CHGNet 0.3.0 (machine-learned potential) gives Ti5VO10 [Amm2] ((001)-plane biaxial strain: +2%) a strain energy Es of 4.160 meV per atom and a mean in-plane stress σ∥ (positive = tensile) of 2.943 GPa.

PBEsol predicts that RuNiAl2 [P4/mmm] has a lattice parameter a of 2.971 angstrom, a cell parameter along the c axis of 5.676 angstrom, a mass per unit volume of 7.083 g cm⁻³, an average nearest-neighbor distance ⟨dNN⟩ of 2.534 angstrom, a minimum first-shell distance around Ni of 2.532 angstrom and a maximum distance from Ni to its first-shell neighbors of 2.971 angstrom.

r²SCAN gives InAlPBi [R3m] ((0001)-plane biaxial strain: -4.5%) a N(E) within ~0.2 eV of EF of 0.037 states/eV per atom.

r²SCAN gives Sn3Si3N8 [Pm] (+2.4% biaxial strain in the (010) plane) an atomic volume of 13.8 Å3/atom.

PBE predicts that GeSiCSn [R3m] has an atomic volume of 19.2 Å3/atom.

PBE predicts that Fe4Co3Pd [Cmmm] (cell parameters taken from Fe4Co3Ni) has a magnetization M of 2.08 μ_B/atom.

rigid-ion Morse (force field) predicts that Ba2SrTi3O9 [Cmm2] (-1.2% biaxial strain in the (010) plane) (remark: doubtful) has a strain energy Es of 4.029 meV per atom and a mean in-plane stress σ∥ (positive = tensile) of -4.359 GPa.

PBEsol predicts that Ge2V2Te5 [P-3m1] (P-3m1 ordered phase, 43% dissimilar pairs) has a maximum local spin moment of 2.076 Bohr magnetons.

SevenNet-0+D3(BJ) (machine-learned potential) gives LaScO3 [I4/mcm] a frequency of the lowest Γ-point optical mode (negative values denote imaginary frequencies) of -169.6 cm-1.

PBE gives CsAu3SbCl [P3m1] (remark: without LO-TO splitting) a maximum zone-center phonon frequency (no LO-TO splitting) of 209 cm-1.

r²SCAN predicts that Li4BiNi3O8 [R-3m] has a maximum local spin moment of 1.460 Bohr magnetons.

SevenNet-0 (machine-learned potential) predicts that In2GaAs3 [Imm2] has an enthalpy of formation of -0.26 eV atom⁻¹.